reactant complex of the gas-phase ligand exchange Sc(Me-amd)Cp2 + AlCl3 → Sc(Me-amd)CpCl + AlCpCl2, singlet; Me-amd: N,N'-dimethylacetamidinate by ωB97X-D3(BJ) -> d(Al–C) for the bond formed by the reaction 4.01 Å, Al-C MBO (bond formed on reaction) 0.00